When a Hf₃S₄(001) slab (space group C2/m) (11.2 Å film) is calculated with PET-MAD-S 1.6 (machine-learned potential), the γ_surf is 0.57 J m-2.
When the (100) surface of In2Al3As5 (space group Imm2) (8.3 Å film) is calculated with DFT (PBEsol), the γ_surf is 0.68 J m-2.